First-principles data

We ran RPBE on rescaled r²SCAN geometries on an excess chlorine atom in a-Ti42Si8N50 (in one cell, at the most stable site, with nearby atoms Ti 2.45, Ti 2.50, Ti 2.56, Ti 2.60, N 2.78, Si 2.81 Å away, without zero-point energy) (remark: not checked against measurements; a most stable site has a host atom moved to another place, and a lower one may have been missed; a learned potential made the glass) and found that its solution energy at the most stable site (per atom, from Cl2 gas) is -1.09 eV. When an excess helium atom in a-TiN (in one cell, at the most stable site, with nearby atoms Ti 2.08, N 2.34, N 2.36, Ti 2.40, Ti 2.53 Å away, without zero-point energy) is calculated with r2SCAN (remark: not checked against measurements; a learned potential made the glass), the solution energy at the most stable site (per atom, from He gas) is 1.16 eV. When an excess chlorine atom in a-Ru37Ta37N26 (in one cell, at the most stable site, with nearby atoms N 2.64, Ta 2.64, Ta 2.66, Ta 2.69, N 2.77, Ta 2.82, N 2.88, N 2.89, N 2.90, Ta 2.92, Ta 3.36 Å away, without zero-point energy) is calculated with r2SCAN (remark: not checked against measurements; a learned potential made the glass), the solution energy at the most stable site (per atom, from Cl2 gas) is -1.37 eV. When an excess oxygen atom in a-Ru50Zr50 (in one cell, at the most stable site, with nearby atoms Zr 2.18, Zr 2.18, Zr 2.22, Ru 2.23, Zr 2.33, Zr 2.60 Å away, without zero-point energy) is calculated with r2SCAN (remark: not checked against measurements; a learned potential made the glass), the solution energy at the most stable site (per atom, from triplet O2 gas) is -4.82 eV. We ran RPBE on rescaled r²SCAN geometries on an extra N atom in amorphous Ti35Al15N50 (in one cell, at the most stable site, with nearby atoms Al 1.84, Ti 1.89, Ti 2.06, Ti 2.26, Ti 2.40 Å away, without zero-point energy) (remark: not checked against measurements; a learned potential made the glass) and found that its solution energy at the most stable site (per atom, from N2 gas) is -1.81 eV. We ran RPBE on rescaled r²SCAN geometries on an extra N atom in amorphous Ta75Si25 (mean over cells, without zero-point energy) (remark: not checked against measurements; the glass itself settled at a site, which makes this unsure; a most stable site has a host atom moved to another place, and a lower one may have been missed; a learned potential made the glass) and found that its solution energy at the most stable site (per atom, from N2 gas) is -2.39 eV. When an excess fluorine atom in a-Ru70Ta30 (in one cell, at the most stable site, with nearby atoms Ta 2.08, Ta 2.10, Ru 2.33, Ru 2.35 Å away, without zero-point energy) is calculated with r2SCAN (remark: not checked against measurements; a learned potential made the glass), the solution energy at the most stable site (per atom, from F2 gas) is -2.13 eV. We ran r2SCAN on an extra H atom in amorphous Ru80P20 (in one cell, at the most stable site, with nearby atoms Ru 1.81, Ru 1.87, Ru 1.90, Ru 2.08 Å away, without zero-point energy) (remark: this method missed its lab check on diffusion barriers; a learned potential made the glass) and found that its solution energy at the most stable site (per atom, from H2 gas) is 0.04 eV. We ran r2SCAN on an extra Cl atom in amorphous Ta4N5 (in one cell, at the most stable site, with nearby atoms Ta 2.41, Ta 2.74, Ta 2.81, Ta 2.99 Å away, without zero-point energy) (remark: not checked against measurements; a most stable site has a host atom moved to another place, and a lower one may have been missed; a learned potential made the glass) and found that its solution energy at the most stable site (per atom, from Cl2 gas) is -1.77 eV. We ran r2SCAN on an extra N atom in amorphous W64B20N16 (in one cell, at the most stable site, with nearby atoms W 2.07, W 2.08, W 2.13, W 2.25, W 2.32 Å away, without zero-point energy) (remark: not checked against measurements; a cell of the glass isn't fully settled; a most stable site has a host atom moved to another place, and a lower one may have been missed; a learned potential made the glass) and found that its solution energy at the most stable site (per atom, from N2 gas) is -1.17 eV. We ran PBEsol on rescaled r²SCAN geometries on an excess argon atom in a-Ta4N5 (in one cell, at the most stable site, with nearby atoms N 2.53, N 2.57, Ta 2.58, N 2.69, N 2.70, N 2.77, N 2.86, Ta 3.00, Ta 3.05, Ta 3.12 Å away, without zero-point energy) (remark: not checked against measurements; a learned potential made the glass) and found that its solution energy at the most stable site (per atom, from Ar gas) is 3.08 eV. When an excess carbon atom in a-W36Si14N50 (in one cell, at the most stable site, with nearby atoms Si 1.88, W 2.07, W 2.16, W 2.16, W 2.26 Å away, without zero-point energy) is calculated with PBEsol on rescaled r²SCAN geometries (remark: not checked against measurements; a cell of the glass isn't fully settled; a most stable site has a host atom moved to another place, and a lower one may have been missed; a learned potential made the glass), the solution energy at the most stable site (per atom, from diamond) is -0.12 eV. We ran PBEsol on rescaled r²SCAN geometries on an excess boron atom in a-Ru50Ta50 (in one cell, at the most stable site, with nearby atoms Ru 2.11, Ru 2.14, Ru 2.19, Ru 2.31, Ta 2.37, Ta 2.46, Ta 2.55, Ta 2.80 Å away, without zero-point energy) (remark: not checked against measurements; a learned potential made the glass) and found that its solution energy at the most stable site (per atom, from α-rhombohedral B) is -1.38 eV. When an extra O atom in amorphous NbN (in one cell, at the most stable site, with nearby atoms Nb 2.16, Nb 2.20, Nb 2.25, Nb 2.33 Å away, without zero-point energy) is calculated with PBEsol on rescaled r²SCAN geometries (remark: not checked against measurements; a learned potential made the glass), the solution energy at the most stable site (per atom, from triplet O2 gas) is -4.12 eV. We ran RPBE on rescaled r²SCAN geometries on an excess fluorine atom in a-Ru80P20 (in one cell, at the most stable site, with nearby atoms Ru 2.13, Ru 2.17, Ru 2.20, Ru 2.48, Ru 2.71 Å away, without zero-point energy) (remark: not checked against measurements; a learned potential made the glass) and found that its solution energy at the most stable site (per atom, from F2 gas) is 0.05 eV. When an excess oxygen atom in a-Cu50Ta50 (in one cell, at the most stable site, with nearby atoms Ta 2.02, Ta 2.05, Ta 2.09, Ta 2.11 Å away, without zero-point energy) is calculated with PBEsol on rescaled r²SCAN geometries (remark: not checked against measurements; a learned potential made the glass), the solution energy at the most stable site (per atom, from triplet O2 gas) is -3.94 eV. When an extra N atom in amorphous Ti37Al27C36 (in one cell, at the most stable site, with nearby atoms Al 2.06, Ti 2.06, Ti 2.09, Ti 2.09, Ti 2.10, Ti 2.14 Å away, without zero-point energy) is calculated with r2SCAN (remark: not checked against measurements; a most stable site has a host atom moved to another place, and a lower one may have been missed; a learned potential made the glass), the solution energy at the most stable site (per atom, from N2 gas) is -2.09 eV. When an excess oxygen atom in a-Ti38B25N37 (in one cell, at the most stable site, with nearby atoms Ti 1.91, Ti 1.94, Ti 2.05, Ti 2.07 Å away, without zero-point energy) is calculated with r2SCAN (remark: not checked against measurements; a cell of the glass isn't fully settled; a learned potential made the glass), the solution energy at the most stable site (per atom, from triplet O2 gas) is -4.79 eV. We ran PBEsol on rescaled r²SCAN geometries on an excess carbon atom in a-Ir45Ta55 (in one cell, at the most stable site, with nearby atoms Ta 2.11, Ta 2.14, Ta 2.19, Ta 2.22, Ta 2.34, Ta 2.42 Å away, without zero-point energy) (remark: not checked against measurements; a learned potential made the glass) and found that its solution energy at the most stable site (per atom, from diamond) is -1.59 eV. When an excess hydrogen atom in a-Ta50C25N25 (mean over cells, without zero-point energy) is calculated with PBEsol on rescaled r²SCAN geometries (remark: not checked against measurements; a cell of the glass isn't fully settled; a learned potential made the glass), the solution energy at the most stable site (per atom, from H2 gas) is -0.58 eV. We ran RPBE on rescaled r²SCAN geometries on an excess hydrogen atom in a-Ta75Si25 (in one cell, at the most stable site, with nearby atoms Ta 1.96, Ta 1.97, Ta 1.98, Ta 2.09 Å away, without zero-point energy) (remark: the same calculation in r2SCAN missed its lab check on diffusion barriers; a learned potential made the glass) and found that its solution energy at the most stable site (per atom, from H2 gas) is -0.30 eV. When an extra S atom in amorphous WSi2 (in one cell, at the most stable site, with nearby atoms W 2.34, W 2.40, W 2.40, Si 2.41 Å away, without zero-point energy) is calculated with r2SCAN (remark: not checked against measurements; a most stable site has a host atom moved to another place, and a lower one may have been missed; a learned potential made the glass), the solution energy at the most stable site (per atom, from triplet S2 gas) is -0.87 eV. We ran PBEsol on rescaled r²SCAN geometries on an extra S atom in amorphous TiSi (in one cell, at the most stable site, with nearby atoms Ti 2.39, Ti 2.41, Ti 2.45, Ti 2.46, Ti 2.46, Ti 2.48 Å away, without zero-point energy) (remark: not checked against measurements; a site's energy may be too low, if the glass itself settled; a most stable site has a host atom moved to another place, and a lower one may have been missed; a learned potential made the glass) and found that its solution energy at the most stable site (per atom, from triplet S2 gas) is -2.57 eV. When an excess carbon atom in a-WN (in one cell, at the most stable site, with nearby atoms W 2.05, W 2.07, W 2.09, W 2.16, W 2.22 Å away, without zero-point energy) is calculated with RPBE on rescaled r²SCAN geometries (remark: not checked against measurements; a most stable site has a host atom moved to another place, and a lower one may have been missed; a learned potential made the glass), the solution energy at the most stable site (per atom, from diamond) is 0.10 eV.